HSE06 run on LaAlN (P4/nmm) finished: computed VBM–CBM gap = 0.00 eV
G0W0 with spin-orbit coupling run on Ga2ZnSiAs4 (P-42m) finished: computed VBM–CBM gap = 1.12 eV
DD-r2SCANH run on Al3O4(OH) (Cc) finished: computed VBM–CBM gap = 10.01 eV
r2SCAN+rVV10 run on Cd2Hg (P-3m1) finished: computed VBM–CBM gap = 0.00 eV
r2SCANh run on Y4Ta12O35S (Cm) finished: computed VBM–CBM gap = 2.95 eV
HSE06 run on BeSrBa2O4 (P21/m) finished: computed VBM–CBM gap = 3.83 eV
HSE06 run on Bi3NaO3SICl (P21/m) finished: computed VBM–CBM gap = 1.59 eV
GW (G0W0 from r2SCAN) run on W8SnSr15O40 (P1), start: r²SCAN finished: computed VBM–CBM gap = 4.21 eV
r2SCAN run on AuPd2Hf (I4/mmm) finished: computed VBM–CBM gap = 0.00 eV
r2SCAN run on RuTa (P2/m) finished: computed VBM–CBM gap = 0.00 eV
HSEsol run on ordered Ge0.75Si0.25O2 (P21/c) finished: computed VBM–CBM gap = 4.75 eV
r2SCAN+rVV10 run on BiSc2O (P4/nmm) finished: computed VBM–CBM gap = 0.00 eV
HSE06 run on TlMg3In5Te12 (C2) finished: computed VBM–CBM gap = 1.65 eV
r2SCAN+rVV10 run on Ba9Zn8C48 (P-6m2) finished: computed VBM–CBM gap = 0.00 eV
r2SCAN run on CsY2Au6 (P6/mmm) finished: computed VBM–CBM gap = 0.00 eV
r2SCANh run on Cd2Cs2O3 (P21/m) finished: computed VBM–CBM gap = 2.15 eV